Calculated properties

PBEsol on r2SCAN geometries run on tantalum (Im-3m), interstitial Ni diffusion (remark: the same calculation in r2SCAN missed its lab check) finished: energy of the highest transition state relative to the substitutional impurity = 2.68 eV